First-principles data

According to r²SCAN+rVV10, Ba3SnP3 (space group P21/c, #14) has a binding energy of a hydrogen-like acceptor of 16.3 meV, an orbital radius of a hydrogen-like acceptor of 17.1 Å, a binding energy of a hydrogen-like donor of 20.7 meV, an orbital radius of a hydrogen-like donor of 13.7 Å and a static permittivity that screens a point charge of 25.2.
According to r2SCAN meta-GGA, PbHf(BO3)2 (space group R-3, #148) has a binding energy of a hydrogen-like acceptor of 161.3 meV, an orbital radius of a hydrogen-like acceptor of 2.6 Å, a binding energy of a hydrogen-like donor of 39.7 meV, an orbital radius of a hydrogen-like donor of 8.7 Å and a static permittivity that screens a point charge of 21.3.